Calculated properties

With hybrid DFT (HSE06), we obtain for a neutral N interstitial in Ag2Cu (P4/mmm) (24-atom cell, Ag-rich) (remark: doubtful: it includes the strain energy of another functional's geometry) a formation energy E_f of 2.65 eV. Calculations on C_Ga^0 in GaTi2C (R-3m) (relative to the pure elements, supercell of 64 atoms) with MACE-MPA-0 (machine-learned potential) yield a formation energy E_f of 3.39 eV. Calculations on He_i^0 in CoFe15 (Pm-3m) (iron-rich, 32 atoms/cell) with DFT (r2SCAN) yield a formation energy E_f of 4.24 eV. Calculations on H_i^0 in bromine monochloride (BrCl) (Cmcm) (bromine-rich, 32 atoms/cell) with PET-OMat-S+D3(BJ) (machine-learned potential) yield a formation energy E_f of -0.03 eV. Calculations on O_i^0 in potassium chromium disulfide (KCrS2) (R3m) (relative to the pure elements, supercell of 28 atoms) with DFT (r2SCAN) yield a formation energy E_f of -1.08 eV. With DFT-PBEsol, we obtain for V_Cs^0 in PdCs2I2Cl4 (I4/mmm) (relative to the pure elements, supercell of 36 atoms) a formation energy E_f of 4.42 eV. With DFT (r2SCAN), we obtain for Mg_Sn^0 in SnZn2Mg3 (P4/mmm) (relative to the pure elements, supercell of 54 atoms) (remark: doubtful) a formation energy E_f of 0.06 eV. Calculations on a neutral La vacancy in LaNiGeN (P4/nmm) (32-atom cell, from the pure elements) with DFT-PBEsol yield a formation energy E_f of 4.93 eV. With PET-OMat-S (machine-learned potential), we obtain for V_N^0 (next to 2 Ca, 3 Hf and 1 Sc) in Hf2ScCaN4 (Imma) (relative to the pure elements, supercell of 32 atoms) a formation energy E_f of 4.05 eV. With DFT (r2SCAN), we obtain for N_S^0 in PbC2N2S2 (C2/c) (relative to the pure elements, supercell of 28 atoms) a formation energy E_f of 2.02 eV. Calculations on a neutral O vacancy (2-fold site) in CaBi2ZrO6 (R3) (30-atom cell, from the pure elements) with DFT-PBEsol yield a formation energy E_f of 4.62 eV. Calculations on a neutral Ni vacancy (site 4 of 5) in FeNi14Si (P4/mmm) (32-atom cell, from the pure elements) with r2SCAN+rVV10 (remark: doubtful: it includes the strain energy of another functional's geometry) yield a formation energy E_f of 1.40 eV. With SCAN, we obtain for V_Cd^0 (site 3 of 5) in Zn2Cd5S7 (Cm) (relative to the pure elements, supercell of 28 atoms) (remark: doubtful: it includes the strain energy of another functional's geometry) a formation energy E_f of 4.40 eV. With DFT-PBEsol, we obtain for a neutral Se vacancy (next to 1 Au and 3 Ni) in AuNi5Se8 (F-43m) (28-atom cell, from the pure elements) a formation energy E_f of 1.20 eV. Calculations on Al_Rh^0 (14-fold site) in AlGa2Rh4Y (R-3m) (relative to the pure elements, supercell of 32 atoms) with r2SCAN+SOC (remark: doubtful: it includes the strain energy of another functional's geometry) yield a formation energy E_f of 1.40 eV. With DFT (LDA), we obtain for a neutral Ti vacancy in TiSi3TaC5 (P3m1) (40-atom cell, from the pure elements) (remark: doubtful: it includes the strain energy of another functional's geometry) a formation energy E_f of 6.12 eV. With DFT (r2SCAN), we obtain for V_N^0 (site 3 of 4) in ordered Ga1.5Al1.5N2P (P3m1) (relative to the pure elements, supercell of 36 atoms) a formation energy E_f of 4.24 eV. With hybrid DFT (HSE06), we obtain for a neutral Cr vacancy in Cr4GeSe8 (F-43m) (26-atom cell, from the pure elements) (remark: doubtful: it includes the strain energy of another functional's geometry) a formation energy E_f of 3.73 eV. Calculations on Vac_Nb^0 (site 2 of 5) in SnVNb14 (P4/mmm) (relative to the pure elements, supercell of 32 atoms) with hybrid DFT (HSE06) (remark: doubtful: it includes the strain energy of another functional's geometry) yield a formation energy E_f of 2.44 eV. With r2SCAN+D3(BJ), we obtain for V_Te^0 in BiCsSTe (R3m) (relative to the pure elements, supercell of 28 atoms) a formation energy E_f of 2.02 eV. Calculations on V_Au^0 in L21 InAu2Gd (relative to the pure elements, supercell of 32 atoms) with BEEF-vdW (remark: doubtful: it includes the strain energy of another functional's geometry) yield a formation energy E_f of 0.76 eV. Calculations on a neutral Pt vacancy in PtS2 (Fd-3m) (24-atom cell, S-rich) with DFT-PBEsol (remark: doubtful: the cell, or its vacuum, may be too small for this result) yield a formation energy E_f of 2.67 eV. Calculations on V_Hf^0 in Al2GaHf (I4/mmm) (relative to the pure elements, supercell of 36 atoms) with PET-OMat-S (machine-learned potential) yield a formation energy E_f of 2.52 eV. With optB88-vdW, we obtain for V_Bi^0 (site 2 of 2) in ordered Rb1.5K0.5NaBi (P3m1) (relative to the pure elements, supercell of 32 atoms) (remark: doubtful: it includes the strain energy of another functional's geometry) a formation energy E_f of 2.68 eV.